Simulation summary

Calculations on SrIn2O4 [Ama2] with GGA-PBEsol yield a lowest zone-centre optic mode frequency (negative when imaginary) of -62.77 cm-1. With r²SCAN, we obtain for Sn$_{3}$GaSr [No. 107] a theoretical band-gap energy of 0.0 eV. Calculations on GaAl4As3N2 [R3m] with r²SCAN yield a cell volume per atom of 18 Å³ per atom. Calculations on In$_{6}$Ga$_{2}$Mn [No. 189] with HSE yield a lowest zone-centre optic mode frequency (negative when imaginary) of 36.33 cm-1. Calculations on HfSnZrSe5Te [Cm] with vdW-DF-cx yield a cell volume per atom of 27 Å³ per atom. Calculations on Li3TaSe2Te2 [Cmm2] with r²SCAN yield a lowest zone-centre optic mode frequency (negative when imaginary) of 40.80 cm-1. With mBJ, we obtain for OsCsF$_{6}$ [No. 166] (using the FrOsF$_{6}$ cell parameters) a largest single-site spin moment (m$_{max}$) of 2.604 μB. With PET-OMat-S (machine-learned potential), we obtain for Al$_{3}$ZnTi$_{3}$Si$_{2}$ [No. 189] a lowest zone-centre optic mode frequency (negative when imaginary) of 107.5 cm-1. With vdW-DF-cx, we obtain for Hf4Al2Si3Ge [Cm] a near-Fermi-level density of states (DOS, window half-width ≈ 0.4 eV) of 0.404 states/eV per atom. With GGA-PBEsol, we obtain for SnInNb [No. 63] a lowest zone-centre optic mode frequency (negative when imaginary) of 71.07 cm-1. With r²SCAN+D3(BJ)-ATM, we obtain for SnHf$_{4}$S$_{6}$Se$_{4}$ [No. 156] a formation enthalpy of -1.5 eV/atom. With r²SCAN, we obtain for PtRu$_{2}$ [No. 194] an ab-plane electron-phonon resistivity at room temperature of 12.79 uOhm cm, a phonon-limited resistivity along the c axis at room temperature of 16.54 uOhm cm, an EPC constant λ of 0.605 and a mean free path of electrons at room temperature of 4.286 nm. Calculations on PtIr [Pmmn] with GGA-PBEsol yield a polycrystalline shear wave velocity of 2.624 km/s and a Θ$_{D}$ (elastic) of 357.6 K. Calculations on CuCo$_{3}$ [No. 123] with r²SCAN yield a density of 9.058 g cm⁻³, an average nearest-neighbor distance ⟨d$_{NN}$⟩ of 2.466 Å, a unit-cell parameter a of 2.491 Å, a cell length c of 7.099 Å and an average distance from the Co site to its 12 nearest neighbors of 2.488 Å. Calculations on Hg$_{4}$CdSe$_{3}$Te$_{2}$ [No. 44] (ε$_{biax}$ = +0.8% in the (001) plane) with GGA-PBEsol yield a lowest zone-centre optic mode frequency (negative when imaginary) of 17.20 cm-1. Calculations on Zr$_{2}$As [No. 189] with optB88-vdW yield a cell volume per atom of 20 Å³ per atom. With r²SCAN, we obtain for CuPt [No. 123] (using the PtPd cell parameters) a basal-plane ρλ of 6.791 10⁻¹⁶ Ω m² and a ρλ product along [001] of 13.15 10⁻¹⁶ Ω m². Calculations on VRu$_{3}$Ta$_{2}$N$_{6}$ [No. 187] (using the Ta$_{2}$Nb$_{3}$VN$_{6}$ cell parameters) with r²SCAN yield an average nearest-neighbor distance ⟨d$_{NN}$⟩ of 2.074 Å and an average distance from the Ru site to its 6 nearest neighbors of 2.252 Å. With SOGGA11, we obtain for AlInN2 [P-4m2] (+3% uniaxial strain along [100], other dimensions held) (remark: doubtful) a static ε$_{r}$ of 11. With GGA-PBEsol, we obtain for CuNO3 [R-3c] a K$_{0}$ of 80 GPa. Calculations on Ti$_{2}$Ba$_{3}$S$_{7}$ [No. 139] with r²SCAN yield a lowest zone-centre optic mode frequency (negative when imaginary) of -110.0 cm-1. With GGA-PBEsol, we obtain for GaAl$_{2}$Ag$_{3}$Sc$_{3}$Li$_{3}$ [No. 44] a lowest zone-centre optic mode frequency (negative when imaginary) of 73.13 cm-1. Calculations on BiBa$_{4}$P$_{3}$O$_{10}$ [No. 1] with r²SCAN (remark: doubtful: this method may have relaxed the cell to another structure than the given one) yield a hole effective mass (harmonic mean over directions) of 5.780 m_0. Calculations on CoCu$_{7}$ [No. 225] with MACE-MPA-0 (machine-learned potential) (remark: not the ground state) yield a polycrystalline longitudinal sound velocity of 4.804 km/s, a polycrystalline shear wave velocity of 2.428 km/s and a Θ$_{D}$ (elastic) of 355.1 K.